Computed values

[HSE] VMgSiO5 (Cc), point defect Si_V (q = 0), pure-element reservoirs, 32-atom supercell (remark: doubtful: it includes the strain energy of another functional's geometry): formation energy = 0.16 eV
[PET-OMat-S (machine-learned potential)] Sn2InNi8 (Immm): atomic volume = 13.8 Å³/atom
[LDA] Sb4SeTe5 (Cm), point defect S_Te (site 3 of 5), 1/15 substitution: theoretical E_LUMO − E_HOMO = 0.105 eV
[HSE] SnGa2ZnN4 (Pmm2), point defect Pb_Sn, 1/4 substitution (remark: doubtful: it includes the strain energy of another functional's geometry): energy of substitution = 2.07 eV
[MACE-MPA-0+D3(BJ) (machine-learned potential)] AgRb2AsS4 (P-1), point defect V_Rb (q = 0) (8-fold site), pure-element reservoirs, 32-atom supercell: formation energy = 3.10 eV
[GGA-PBEsol] PdTi, (010)-oriented film, thickness t ≈ 11 Å (ordered-cell indices), Pt substitution at the outermost Pd sites: DOS within ~0.2 eV of EF = 1.271 states/eV per atom
[BLYP] Sc3Au2Cu (P4/mmm), (110) surface, 7.0 Å film (remark: doubtful: it includes the strain energy of another functional's geometry): specific surface energy = 1.04 J/m^2
[HSEsol] HfTi2C3 (I4/mmm), (110) surface, 13.3 Å film (remark: doubtful: it includes the strain energy of another functional's geometry): specific surface energy = 1.87 J/m^2